orthorhombic ZrSi2 [Cmcm], vacancy-assisted manganese migration, on Zr's site, paired with a vacancy of Zr, axes c < a < b | optB86b-vdW on r2SCAN geometries (remark: not checked against measurements; activation energies built on it missed their lab check) | diffusion barrier along [100]: 3.77 eV | upper bound on the migration barrier within the (010) plane: 3.95 eV | upper bound on the 3D migration barrier: 5.35 eV | energy of the highest solute–vacancy exchange transition state above the lowest-energy solute–vacancy pair: 2.29 eV
RuSi [Pm-3m], Ga migration by the vacancy mechanism, on Si's site, paired with a vacancy of Si | DFT (r2SCAN) (remark: not checked against measurements; activation energies built on it missed their lab check) | migration energy for three-dimensional diffusion: 1.86 eV | energy of the highest solute–vacancy exchange transition state above the lowest-energy solute–vacancy pair: 1.86 eV
cubic Y2O3 [Ia-3], W_i migration, path: the lowest for long-range travel, charge +2 | hybrid DFT (HSE06) (remark: not checked against measurements) | activation energy for migration: 2.66 eV | pressure derivative of the migration barrier, dE_m/dP: 5.4 Å^3
hexagonal TaB2 [P6/mmm], vacancy-assisted yttrium migration, on Ta's site, paired with a vacancy of Ta | DFT (r2SCAN) (remark: not checked against measurements; the ideal crystal is unstable in this method; activation energies built on it missed their lab check) | migration energy in the (001) plane: 6.23 eV | upper bound on the 3D migration barrier: 10.26 eV | energy of the highest solute–vacancy exchange transition state above the lowest-energy solute–vacancy pair: 5.68 eV
hexagonal NbB2 [P6/mmm], Mn_i migration | PBEsol on r2SCAN geometries (remark: not checked against measurements) | diffusion barrier along [100]: 1.56 eV | migration energy in the (001) plane: 1.60 eV | migration energy for three-dimensional diffusion: 2.43 eV | dissolution energy of Mn at the rate-limiting saddle point (reference: bulk manganese): 7.33 eV | ΔE (true interstitial − most stable form, on a host atom's site): 1.60 eV | migration barrier for purely interstitial diffusion, without occupying a host lattice site: 0.00 eV
cubic AlSc [Pm-3m], vacancy-assisted palladium migration, on Al's site, paired with a vacancy of Al | DFT (r2SCAN) (remark: not checked against measurements; the whole cell distorts, so it may depend on the cell's size; an upper bound; activation energies built on it missed their lab check) | migration energy for three-dimensional diffusion: 2.81 eV | energy of the highest solute–vacancy exchange transition state above the lowest-energy solute–vacancy pair: 2.43 eV
trigonal Al3Ni2 [P-3m1], vacancy-assisted gallium migration, on Ni's site, paired with a vacancy of Ni | PBEsol on r2SCAN geometries (remark: not checked against measurements; the whole cell distorts, so it may depend on the cell's size; an upper bound; activation energies built on it missed their lab check) | migration energy in the (001) plane: 2.75 eV | upper bound on the 3D migration barrier: 2.96 eV | energy of the highest solute–vacancy exchange transition state above the lowest-energy solute–vacancy pair: 1.42 eV
hexagonal MoC [P-6m2], vacancy-assisted rhodium migration, on C's site, paired with a vacancy of C | PBEsol on r2SCAN geometries (remark: not checked against measurements; an upper bound; activation energies built on it missed their lab check) | migration energy in the (001) plane: 2.87 eV | upper bound on the 3D migration barrier: 4.61 eV | energy of the highest solute–vacancy exchange transition state above the lowest-energy solute–vacancy pair: 1.15 eV
cubic TaC [Fm-3m], vacancy-assisted potassium migration, on Ta's site, paired with a vacancy of Ta | RPBE on r2SCAN geometries (remark: not checked against measurements; activation energies built on it missed their lab check) | migration energy for three-dimensional diffusion: 5.05 eV | energy of the highest solute–vacancy exchange transition state above the lowest-energy solute–vacancy pair: 2.86 eV
MoP [P-6m2], Cr migration by the interstitial mechanism | DFT (r2SCAN) (remark: not checked against measurements) | diffusion barrier along [001]: 1.02 eV | migration energy for three-dimensional diffusion: 1.82 eV | dissolution energy of Cr at the rate-limiting saddle point (reference: bulk chromium): 6.04 eV
cubic TiN [Fm-3m], vacancy-assisted iridium migration, on N's site, paired with a vacancy of N | DFT (r2SCAN) (remark: not checked against measurements; activation energies built on it missed their lab check) | migration energy for three-dimensional diffusion: 3.27 eV | energy of the highest solute–vacancy exchange transition state above the lowest-energy solute–vacancy pair: 1.19 eV
diffusion of the pair of substitutional Cu and a vacancy on Al sites along the Σ3 (112)[1-10] symmetric tilt grain boundary in CsCl-type RhAl | DFT (PBEsol) (remark: not checked against measurements) | diffusion barrier along [1-10]: 2.32 eV | diffusion barrier along [11-1]: 3.09 eV | excess migration barrier over bulk for the easiest direction: -0.19 eV | migration barrier in the easiest direction minus the bulk's, plus the segregation energy: 0.03 eV
cubic TiRu [Pm-3m], vacancy-assisted lithium migration, on Ti's site, paired with a vacancy of Ti | DFT (r2SCAN) (remark: not checked against measurements; an upper bound; activation energies built on it missed their lab check) | migration energy for three-dimensional diffusion: 2.67 eV | energy of the highest solute–vacancy exchange transition state above the lowest-energy solute–vacancy pair: 1.45 eV
tetragonal Al3Ru2 [I4/mmm], vacancy-assisted copper migration, on Al's site, paired with a vacancy of Al | DFT (r2SCAN) (remark: not checked against measurements; an upper bound; activation energies built on it missed their lab check) | migration energy in the (001) plane: 0.91 eV | upper bound on the 3D migration barrier: 2.61 eV | energy of the highest solute–vacancy exchange transition state above the lowest-energy solute–vacancy pair: 0.40 eV
cubic AlRu [Pm-3m], vacancy-assisted calcium migration, on Al's site, paired with a vacancy of Al | DFT (r2SCAN) (remark: not checked against measurements; an upper bound; activation energies built on it missed their lab check) | migration energy for three-dimensional diffusion: 3.78 eV | energy of the highest solute–vacancy exchange transition state above the lowest-energy solute–vacancy pair: 2.50 eV
diffusion of the interstitial N along the coincidence interface of tetragonal MoSi2(110) with two sheets of graphene, matched at 4:13 surface cells, rotated by 13.9°, graphene strained by 2.1% and 1.8% | r2SCAN+rVV10 (remark: the same calculation in r2SCAN missed its lab check; an idealized interface) | diffusion barrier along [-111]: 1.58 eV | activation energy for in-plane migration normal to [-111]: 1.58 eV | excess migration barrier over bulk for the easiest direction: 0.55 eV | migration barrier in the easiest direction minus the bulk's, plus the segregation energy: -3.92 eV